Computed values

compound & symmetry & case & functional & calculated largest E$_g$ near the Fermi energy [eV] & calculated gap between the highest occupied and lowest unoccupied levels [eV] \\
\hline
Cs$_2$H$_6$LiMn & P$\bar{3}$m1, No. 164 & oxygen atom occupying a hydrogen lattice site, 16.7% O & rSCAN & 1.697 & 1.697 \\